Computed values

We ran ωB97M-V//ωB97X-D3(BJ) on dissociative electron attachment to gas-phase RuHCl3 yielding RuCl3⁻ + H (remark: not checked against measurements; a ground state's spin is unsure) and found that its thermochemical reaction threshold ΔE(0 K) is -1.54 eV. We ran DD-r2SCAN on a nitrogen interstitial in monoclinic Ga2O3 (net spin 1 μB at charge 0 and 0 μB at charge -1, in a metastable form at charge -1) (remark: such barriers missed their lab check, and real ones can be far lower) and found that its classical barrier to electron trapping by the defect in charge state 0, from configuration-coordinate curves is 0.05 eV and its non-radiative electron-capture barrier by Marcus theory, starting from charge state 0 is 0.04 eV. We ran binary-encounter-Bethe (BEB) theory on Hartree-Fock orbitals with an ωB97M-V threshold on gaseous Si(NH2)(NMe2)3 (name: aminotris(dimethylamino)silane) (remark: not checked against measurements) and found that its σ_max (total electron-impact ionization) is 28.4 Å² and its electron energy at the ionization cross section maximum is 76 eV. When a top In atom (originally bonded to 5 O) carrying 1 CH3COO (the surface has 1 H on its O atoms) on clean bixbyite In2O3(111) (1.78 nm² cell) is calculated with r2SCAN+rVV10 (remark: a state may be metastable), the atoms-in-molecules (AIM) Bader charge of In is 1.99 e, the net Bader charge of all ligands is -0.74 e, the outward atomic displacement of In is 0.12 Å, the minimum In-surface bond length is 2.10 Å and the number of bonds still linking the In atom to the surface is 5. When the etch step HCl(g) → Cl (on 3 Ta) + H (on 3 Ta) (HCl breaking its H-Cl bond) on bare θ-TaN(0001), ending in Ta (0.89 nm² cell) is calculated with RPBE//r2SCAN+rVV10 (remark: not checked against measurements; its electronic state is in doubt; the surface is metastable, as it has a lower form), the reaction energy from the separated reactants to the product is -3.17 eV. We ran RPBE on Rh on Cu's site in Cu (Fm-3m) (remark: the same calculation in PBEsol missed its lab check) and found that its defect relaxation volume is 2.5 Å^3, its slope of the defect formation energy versus biaxial strain in the (111) plane (tensile positive) is -26 meV/% and its strain derivative of the defect formation energy under uniaxial tension along [100] is -4 meV/%. When the initial uptake of Si2H6 with no inhibitor on Si(110), with one H on each top Si atom versus amorphous SiO2 with 4.1 OH per nm² (precursor at 10 Pa) is calculated with transition-state theory on rev-vdW-DF2//r2SCAN+rVV10 (no better than guessing on published processes) (remark: this method missed its lab check on sticking probabilities; first steps on ideal surfaces, not a film's selectivity; one patch of a glass that a learned potential made; the slab has a lower form; this approach missed its lab check on selectivity), the log10 of the uptake rate on H-terminated Si(110) over that on SiO2 (400 °C) is -7.3, the log10 of the uptake rate on H-terminated Si(110) over that on SiO2 (500 °C) is -6.2 and the log10 of the uptake rate on H-terminated Si(110) over that on SiO2 (600 °C) is -5.3. When MoOBr3 adsorbed on Mo(110) is calculated with detailed balance with unit sticking on rev-vdW-DF2 (remark: this method missed its lab check on binding energies), the log10(k_des/s⁻¹) at 200 °C is -43.2, the log10(k_des/s⁻¹) at 300 °C is -32.4 and the log10(k_des/s⁻¹) at 400 °C is -24.8. When Mo(OH)/Mo3Si(110) (Si-terminated) is calculated with rev-vdW-DF2, the shortest Mo-Mo bond length at the adsorbate/surface interface is 2.42 Å, the d_min(Mo–Si), adsorbate Mo to surface Si is 2.56 Å, the Mo–O bond length in the adsorbate is 1.90 Å and the O–H bond length in the adsorbate is 0.97 Å. When P in place of one Ni atom 4.4 Å below the Ni-terminated δ-Ni2Si(100) surface (axes b < a < c) is calculated with BEEF-vdW on rescaled rev-vdW-DF2 geometries (remark: the same calculation in rev-vdW-DF2 missed its lab check on pure metals; the clean slab may be magnetic), the reaction energy for substituting P for Ni, consuming PH3(g) and releasing 3/2 H2(g) and ferromagnetic Ni(s) is 2.08 eV. When the etch step *HfCl2 + *O + HF(g) + HF(g) → *HfCl2-F + *O-H + HF(g) (HF splitting its H-F bond over HfCl2 and O, with a second HF as the proton's relay) on chlorinated m-HfO2(-111) with 2.3 terminal and 6.9 bridging Cl per nm² (at a site where one Hf atom starts bonded to O at 1.98, O at 2.03, O at 2.06, O at 2.17, O at 2.31, Cl at 2.42, Cl at 2.73 Å, 1.31 nm² cell) is calculated with r2SCAN+rVV10 (remark: includes the strain of a crowded layer), the Hf-F distance of the newly formed bond in the product is 2.24 Å and the O-H distance of the newly formed bond in the product is 0.98 Å. When the etch step (*Ge)GeF3 + HF(g) + HF(g) → *GeH + GeF4(g) + HF(g) (HF breaking the last Ge-Ge back bond, with a second HF as the proton's relay; once the site has reacted with 2 HF) on Ge(100)-(2×1), with one H on each dimer atom (1.28 nm² cell) is calculated with r2SCAN+rVV10 (remark: other bonds change too; the saddle covers only part of the step), the ΔZPE‡ (relative to the adsorbed state) is -0.19 eV and the zero-point vibrational energy (ZPVE) contribution to the transition state energy relative to isolated reactants is -0.02 eV. We ran HSE06 on interstitial N in diamond cubic Si (Fd-3m) (net spin 1 μB at charge 0 and 0 μB at charge -1, in a metastable form at charge -1) (remark: such values missed their lab check) and found that its spectral width of the emission at T = 0 K (h⁺ capture, initial q = -1) is 0.15 eV. When the aqueous conversion of [Ge(H2SiO4)(OH)4]²⁻ (trigonal bipyramidal, singlet, ligand bound by 1 O, protonated at O ×2) to [Ge(H3SiO4)(OH)5]²⁻ (octahedral, singlet, ligand bound by 1 O, protonated at O ×3) (balanced by liquid water; ligand, in any protonation state: silicate) is calculated with ωB97M-V/SMD//B3LYP-D4 with no outer waters (remark: not checked against measurements), the standard-state Gibbs free energy change (25 °C) is 3.3 kJ/mol. When a Ga atom (bonded to 5 O; 3.70 Å from the defect) at interstitial H (charge -1; as a hydroxyl; nearest metals Zn at 2.4 Å, Zn at 2.5 Å, Zn at 2.6 Å, Zn at 2.8 Å and Ga at 2.8 Å) in amorphous Ga-Zn-O with Ga:Zn = 2:1 is calculated with HSE06 on r2SCAN geometries (remark: such values missed their lab check; a learned potential made the glass; metals trap two of the electrons, and in HSE06 such forms are almost never as stable as charge +1; includes a lasting rearrangement of the glass), the ⁷¹Ga quadrupole coupling C_Q (eQV_zz/h) is -11.8 MHz. When YRhGa (Pnma) (r2SCAN structure, axes b < a < c) is calculated with r2SCAN, the G/A (ballistic) across (111) is 0.567 ×10¹⁵ S/m².